First-principles data

Task: estimate the DFT (r2SCAN) result for Ca2InN2 [C2/m, No. 12].
Answer: bulk modulus 73 GPa

Task: estimate the DFT (r2SCAN) result for SrMg2PtGe [I4mm].
Answer: bulk modulus 63 GPa

Q: What does DFT (r2SCAN) give for SrMnN2 [P21/c, No. 14]?
A: The bulk modulus is 92 GPa.

Q: What does DFT (r2SCAN) give for CrFeGaC [P-3m1, No. 164]?
A: The bulk modulus is 160 GPa.

Q: What does DFT (r2SCAN) give for Ca2Pt6SiB [R-3m, No. 166]?
A: The bulk modulus is 160 GPa.

Q: What does DFT (r2SCAN) give for Sc2NiCuC [P4/mmm, No. 123]?
A: The bulk modulus is 130 GPa.

Q: What does DFT (r2SCAN) give for YMg16Al12 [I-43m]?
A: The bulk modulus is 56 GPa.

Q: What does DFT (r2SCAN) give for SrYF5 [C2/c, No. 15]?
A: The bulk modulus is 83 GPa.

Task: estimate the r2SCAN+rVV10 result for Ba3SrNi [Cc, No. 9].
Answer: bulk modulus 11 GPa

Task: estimate the DFT (r2SCAN) result for MnNi9Sn2 [P4/mmm, No. 123].
Answer: bulk modulus 183 GPa

Q: What does DFT (r2SCAN) give for SrCa3La2Sb2O12 [P1, No. 1]?
A: The bulk modulus is 133 GPa.

Task: estimate the r2SCAN+rVV10 result for Rb3K2TlBr6 [C2/m, No. 12].
Answer: bulk modulus 17 GPa